Calculated properties

rSCAN gives SnBr2 in Pnma (-1.5% [001] uniaxial strain) (remark: doubtful) a direction-averaged hole mass m_h (harmonic mean) of 0.805 m₀. PBEsol+D3 gives MgCd2Se3 in P3m1 a direction-averaged hole mass m_h (harmonic mean) of 0.269 m₀.